DFT results

compound & space group & system & functional & remark & result \\
\hline
MoSi2 & No. 139 & (001) cleavage with O occupying interstitial sites on the fracture plane, C11b-type structure, O coverage 2.44 nm⁻² (1 per 4 in-plane primitive cells), neutral supercell, cut across a 1.33 Å interplanar gap, both faces Si-terminated & r2SCAN & - & energy per unit area to pull the two half-crystals rigidly apart by 2.2 Å 3.864 J m⁻²; rigid separation energy in the large-separation limit 4.162 J m⁻² \\
a-Hf2Si2O5N2 & - & reaction Si-O + H2 → Si-H + H-O of one molecule with one Si-O bond, average of 3 typical bonds & rev-vdW-DF2 on r2SCAN+rVV10 geometries & barely checked against measurements; a learned potential made the glass; probably about 0.2 eV too low, to judge by coupled cluster on molecules; the search is unsure in glasses with a metal; at some sites the attacked bond doesn't fully break; the search may have missed a lower form; at some sites a higher saddle may lie on the way & reaction barrier measured from the free molecule and the empty glass 2.59 eV; activation barrier ΔE‡ referenced to the molecule's most stable precursor state at the bond 2.42 eV \\
one Sr atom on suspended single-layer 1H-MoSe2 with two adjacent Se2 double vacancies, each an empty column & - & adsorbed state, 77-atom supercell of the sheet & r2SCAN+rVV10 & - & highest occupied level relative to vacuum on the atom side -4.47 eV; E_LUMO − E_vac (atom side) -4.11 eV \\
a-Ga-Zn-O (cation ratio Ga:Zn = 1:2) & - & Zn atom (neighbours O at 1.93, 1.98, 2.07 and 2.08 Å; nearest metal Zn at 2.81 Å), non-defective cell, melt-quench realization 6 & r2SCAN & not checked against measurements; a learned potential made the glass & initial-state Zn 1s binding energy relative to the average for zinc in the defect-free film 0.51 eV \\
hydroxylated monoclinic HfO2 (-111) facet with 2.3 terminal OH and 2.3 μ-OH groups per nm² & - & N atom (in C12H29N3Ta; bonded to 2 C and Ta) of the adsorbed product of the step O-H* + Ta(NtBu)(NEt2)3 → O-Ta(NtBu)(NEt2)2* + HNEt2, surface concentration Γ = 0.76 nm⁻² & r2SCAN+rVV10 & the product may have lower forms & smallest bond length d(N–C) 1.47 Å; largest bonded N–C distance 1.48 Å; d_N-Ta 2.02 Å; height above the topmost non-hydrogen atom of the adsorbate-free surface 2.6 Å \\
a-In-Zn-O (cation ratio In:Zn = 2:1) & - & In atom (bonded to 6 O; 3.49 Å from the defect) at interstitial H (charge -1; as a hydroxyl; nearest metals Zn at 2.2 Å, In at 2.3 Å, In at 2.4 Å, In at 2.6 Å and Zn at 2.7 Å) & LAK on r2SCAN geometries & such values missed their lab check, which had only other elements; a learned potential made the glass; it may ionize in a larger cell; metals trap two of the electrons, and in HSE06 such forms are almost never as stable as charge +1; includes a lasting rearrangement of the glass & ¹¹⁵In nuclear quadrupole coupling constant (C_Q) 144 MHz \\
zincblende SiGe & No. 216 & Mn interstitial defect, an ordered alloy, charge +1, spin 2, about C3v symmetry, nucleus: Mn with 4 Si at 2.40 to 2.52 Å and 6 Ge at 2.81 to 2.83 Å, part of the defect and with the most spin & r2SCAN on HSE06 geometries & - & Voronoi atomic spin population ρ 3.619 electrons \\
As vacancy near the As-terminated In0.5Ga0.5As(001)/Al2O3 interface & - & 9.7 Å into the In0.5Ga0.5As from interface 1, the upper As-terminated (001) face of In0.5Ga0.5As against Al2O3, site bonded to 2 Ga + 2 In & HSE06 & one site in one model; one charge is only metastable; this method missed its lab check & position of the vertical 0 → +1 level above the top of the valence band of In0.5Ga0.5As 0.34 eV; ionic relaxation energy in charge state +1 after a vertical transition from charge state 0 0.42 eV; mass-weighted displacement ΔQ between charge states +1 and 0 6.3 amu^½ Å \\
a-SrTiO3 & - & reaction Ti-O + H2 → Ti-H + H-O of one molecule with one Ti-O bond, at one 1.84 Å bond picked for a low product, with the attacked Ti bonded to 5 O, and the leaving O to 1 Ti and 4 Sr at angles of 89°, 95°, 105° and 159° to the bond & transition-state theory on r2SCAN+rVV10 & not checked against measurements; a learned potential made the glass; other bonds change too; reducing the cations instead may be far more favourable; includes the molecule's move from another atom, where it may react more easily; the attacked bond doesn't fully break; no tunnelling or back reaction & pre-exponential factor including the ZPE term at 25 °C (log10 of the value in s⁻¹) 13.4; pre-exponential factor including the ZPE term at 400 °C (log10 of the value in s⁻¹) 13.0; pre-exponential factor including the ZPE term at 900 °C (log10 of the value in s⁻¹) 12.8 \\
germanium (100)-(2×1) with a single hydrogen on each dimer atom & - & etch step I(g) → I (on its neighbour Ge), with the surface's Ge-Ge (the named bond) parted, and Ge-H formed (the first reaction of I• near the Ge-Ge dimer bond of (*Ge)2(*GeH)GeI), 1.28 nm² supercell & RPBE//r2SCAN+rVV10 & not checked against measurements; the radical is already chemically bound; without the halogen atom's spin-orbit coupling & ΔE_ads before reaction (negative if bound) -0.42 eV \\
the gas-phase protolysis MoOCl4 + CH3C(O)OH → MoO(CH3C(O)O)Cl3 + HCl & - & - & transition-state theory with Eckart tunneling on PBE0-D3(BJ)//ωB97X-D3(BJ) & the same calculation in ωB97M-V missed its lab check on rates; overstated, as the saddle lies below the reactants & log10 of the high-pressure-limit rate constant (cm³ molecule⁻¹ s⁻¹) at 100 °C -13.7; log10 of the high-pressure-limit rate constant (cm³ molecule⁻¹ s⁻¹) at 200 °C -13.9; log10 of the high-pressure-limit rate constant (cm³ molecule⁻¹ s⁻¹) at 300 °C -14.0; log10 of the high-pressure-limit rate constant (cm³ molecule⁻¹ s⁻¹) at 400 °C -14.0 \\
perovskite BaZrO3 with 1 Si for Zr in 8 formula units & - & stress-free, space group Cm & r2SCAN+rVV10 & not checked against measurements; its symmetry isn't settled & fraction of O character at the top of the valence band 0.99; Zr contribution to the conduction band minimum 0.88; Ba contribution to the conduction band minimum 0.07; O contribution to the conduction band minimum 0.06 \\
aqueous conversion of [TeF3(OH)] (seesaw, singlet) to [TeF3(OH)(H2O)] (square pyramidal, singlet) & - & water in the balanced reaction taken as liquid & ωB97M-V/SMD//B3LYP-D4 with no outer waters & not checked against measurements & standard-state Gibbs free energy change (25 °C) 4.7 kJ mol⁻¹ \\
α-Al2O3 & No. 167 & pair made of a Ga-for-Al substitution and an Al monovacancy, charge -1, spin 1, about C1 symmetry, nucleus: O with 3 Al at 1.87 to 1.99 Å, 7.0 Å from the atom with the most spin & DD-PBE0 on HSE06 geometries & - & a_iso(¹⁷O) -29.8 MHz; axial component of the ¹⁷O hyperfine tensor, (A∥ − A_iso)/2 -64.7 MHz; e²qQ/h for ¹⁷O -13.9 MHz; Voronoi atomic spin population ρ 0.840 electrons \\
zincblende GaAs & - & pair made of a S-for-As substitution and a Sn-for-Ga substitution, charge 0, C3v symmetry, local vibrational mode: the only one, 2-fold degenerate & HSE06 at r2SCAN's lattice & the structure may be metastable in r2SCAN & harmonic mode frequency ω (64-site supercell, Brillouin zone sampled at one point) 321 cm^-1 \\
gas-phase protolysis Pt(CH3)3Cp + PH3 → Pt(CH3)2(PH2)Cp + CH4 & - & - & transition-state theory with Eckart tunneling on r2SCAN-D4//ωB97X-D3(BJ) & the same calculation in ωB97M-V missed its lab check on rates & log10 of the high-pressure-limit rate constant (cm³ molecule⁻¹ s⁻¹) at 100 °C -33.9; log10 of the high-pressure-limit rate constant (cm³ molecule⁻¹ s⁻¹) at 200 °C -29.7; log10 of the high-pressure-limit rate constant (cm³ molecule⁻¹ s⁻¹) at 300 °C -26.9; log10 of the high-pressure-limit rate constant (cm³ molecule⁻¹ s⁻¹) at 400 °C -24.9 \\
Al_2 on β-Si3N4(10-10) (4.5 NH2 nm⁻² and 4.5 NH nm⁻²) & - & lowest-energy structure found, unreacted with the surface & HSE06+D3(BJ)//r2SCAN+rVV10 & the same calculation in r2SCAN+rVV10 missed its lab check; may include a change of the surface itself & −E_form per atom of the adsorbed cluster, relative to isolated adatoms (positive = stable) 0.52 eV; energy to remove one atom from the cluster as an isolated adatom 1.04 eV \\
reaction Al(CH3)(Cp)* → Al(Cp)* + CH3* on Al/Cu-terminated θ-CuAl2(101) & - & - & harmonic transition-state theory on RPBE//rev-vdW-DF2 & - & log10(kf/s⁻¹) at 200 °C 6.8; log10(kf/s⁻¹) at 300 °C 7.7; log10(kf/s⁻¹) at 400 °C 8.3; log10 kb (s⁻¹ per site, unit coverages) at 300 °C 3.9 \\
hydroxylated (101) face of α-cristobalite SiO2 with 4.9 OH nm⁻² present as single silanols & - & band of the O-H stretch of hydrogen-bonded OH bonded to Si (one mode per cell) at the reacting site after the step In-O-H* + HfCl4 → In-O-HfCl3* + HCl (earlier: InMe3 binds at O-H and loses Me as CH4, then H2O replaces the grafted group's Me with OH, releasing CH4 (twice)), 1.6 nm² surface cell & PBEsol & not checked against measurements; another conformer than in r2SCAN+rVV10; the product may have lower forms & IR intensity per cell with the field normal to the surface 410 km/mol \\
beta-Ga2O3 & No. 12 & pair made of a Cl-for-O substitution and a N-for-O substitution, charge +1, spin 1/2, on the O site with 3 Ga at a mean 1.91 Å and the O site with 3 Ga at a mean 1.87 Å, about C1 symmetry, nucleus: Cl with 3 Ga at 2.28 to 2.41 Å, part of the defect, 3.15 Å from the atom with the most spin & PBEsol on HSE06 geometries & - & ³⁵Cl nuclear quadrupole coupling constant e²qQ/h -15.0 MHz; Voronoi atomic spin population ρ 0.006 electrons \\
Si & No. 227 & Ru substituting for Si at the interstitial-type Frank partial, Burgers vector 1/3⟨111⟩, line along ⟨110⟩, fault plane (111), core structure: 5/7 ring, with every atom fourfold, one defect per 15.4 Å of line & r2SCAN & this method missed its lab check & binding energy to the dislocation in charge state 0 (positive = attractive) 0.99 eV \\
PdCu & No. 221 & under [111] uniaxial tensile stress & r2SCAN & past the first instability in r2SCAN & d(Cu–Pd) of the most stretched bond at tensile strain ε = 10% 2.839 Å; d(Cu–Pd) of the most stretched bond at tensile strain ε = 12.5% 2.903 Å; d(Cu–Pd) of the most stretched bond at tensile strain ε = 15% 2.968 Å; d(Cu–Pd) of the most stretched bond at tensile strain ε = 17.5% 3.032 Å; d(Cu–Pd) of the most stretched bond at tensile strain ε = 20% 3.097 Å; d(Cu–Pd) of the most stretched bond at tensile strain ε = 22.5% 3.161 Å \\
ZrHfO4 & No. 7 & pair made of a Ga-for-Hf substitution and a La-for-Hf substitution, polar orthorhombic phase, Hf and Zr in alternate (001) planes, charge -1, spin 1/2, about C1 symmetry, nucleus: Ga with 4 O at 1.88 to 1.93 Å, part of the defect, 2.81 Å from the atom with the most spin & r2SCAN on HSE06 geometries & this charge is never the stable one; the isotropic part lacks core polarization; in a test radical the isotropic part was over 25% off the all-electron value & Fermi contact term for ⁶⁹Ga -39.1 MHz; dipolar hyperfine coupling T(⁶⁹Ga) (A∥ = A_iso + 2T) -0.69 MHz \\
Mg segregant at the Ta-terminated Rh(111)/WC-type TaN(0001) coincidence interface & - & areal solute density 1/1.00 nm⁻², commensurate 16:13 surface cells, θ = 13.9°, ε(TaN) = 1.5%, 1.5% & r2SCAN & this method missed its lab check; an idealized interface, with no sites tried inside the TaN; the host has moments that may be an artifact; the conductor would break within itself first & effect of solute on work of separation, per solute atom, Rice-Wang (positive = cohesion-enhancing, negative = embrittling), TaN-side fracture surface carrying the solute 0.16 eV; change in ideal work of separation per unit area on solute segregation, solute remaining on the TaN surface 0.03 J m⁻² \\
Al & No. 225 & silver impurity atom on the (111) facet, unreconstructed vicinal (332) surface, close-packed B-type steps (triangular microfacet), terrace width 13.1 Å, one Ag atom per 8.5 Å of step length & RPBE on rescaled PBEsol geometries & the same calculation in r2SCAN+rVV10 missed its lab check; sensitive to the k-mesh & energetic preference for the best step site over the best terrace site (positive for accumulation at steps) 0.28 eV; change in step line energy upon Ag segregation from the terrace to the step edge -33 meV/Å; base-10 logarithm of the occupation of the most favourable step site relative to the most favourable terrace site (dilute Boltzmann approximation, 25 °C) 4.8; base-10 logarithm of the occupation of the most favourable step site relative to the most favourable terrace site (dilute Boltzmann approximation, 200 °C) 3.0; base-10 logarithm of the occupation of the most favourable step site relative to the most favourable terrace site (dilute Boltzmann approximation, 400 °C) 2.1 \\
wurtzite GaN & - & pair made of an As-for-N substitution and a B-for-Ga substitution, charge +1, Cs symmetry, local vibrational mode: the highest of 7 & PBEsol at r2SCAN's lattice & - & vibrational frequency in the harmonic approximation 814 cm^-1 \\
gas-phase ion-pair formation e⁻ + MnEt(CO)4 → Mn(CO)4⁻ + C2H5⁺ + e⁻ & - & - & ωB97M-V//ωB97X-D3(BJ) & not checked against measurements; far from the other functionals & reaction threshold energy from thermochemistry at 0 K 8.72 eV \\
first intermediate in the aqueous cleavage of the Nb-N bond of NbO(OH)2-NHNbO(OH)2 (a cluster model of the oxidised surface of a nitride of Nb) by HF & - & 3 further explicit waters, etchant at 1 mol/L, a path on which the metal first binds the new group; at this point: with the bond whole and a new group other than water on the metal & B3LYP-D4/C-PCM & - & Nb–N_LG distance (LG: leaving group) 2.304 Å; new Nb–F bond length 2.558 Å; angle of the new bond relative to the bond to the leaving group 91 deg \\
the reaction NH3* → NH2* + H* on Ru(10-15) precovered with 1.8 PhEt per nm² & - & 1.69 nm² cell, PhEt: ethylbenzene & RPBE//rev-vdW-DF2 & any barrier to entering the layer is left out & Ea,app (from the gas-phase reactant) 0.67 eV \\
Al(CH3CH(CH2)CH3)2(dmap) adsorbed on Al-terminated NiAl(100) & - & dmap: 1-dimethylamino-2-propoxide & RPBE//rev-vdW-DF2 & the same calculation in rev-vdW-DF2 missed its lab check & chemisorption or physisorption energy (negative if bound) -0.34 eV; ΔE_form, energy zero set by solid Al and CH4, H2O, NH3 and H2 gases 10.59 eV \\
wurtzite AlN & No. 186 & pair made of a Hf-for-Al substitution and a N interstitial, minimum-energy configuration at every charge state & DD-r2SCAN & not checked against measurements & relaxation volume of the defect with charge +1, electron chemical potential at the VBM 17.5 Å3; trace of the relaxation volume tensor for q = +1, EF at the CBM 24.5 Å3; slope of defect formation energy vs. (001) biaxial tensile strain, charge state +1, Fermi level at VBM -390 meV/%; strain derivative of the defect formation energy for uniaxial stress along [100] (tensile strain positive), charge state +1, EF at the VBM, minimum over defect orientations -180 meV/%; strain coefficient of the formation energy (tension positive) for uniaxial loading along [100] with free lateral relaxation, most positive over orientations, charge +1, Fermi level at EV -70 meV/% \\
bare monoclinic ZrO2(-111) & - & band of the rock of CH3 bonded to N (mixed with the antisymmetric N-C stretch of CH3 bonded to N; the 2nd highest in wavenumber of 3 such; 3 modes per cell) at the reacting site after the step SiMe3(NMe2) → SiMe3* + NMe2*, 1.3 nm² cell & PBEsol & such values missed their lab check in r2SCAN+rVV10; the product may have lower forms & intensity-weighted harmonic frequency ΣI_iω_i/ΣI_i 1097 cm^-1 \\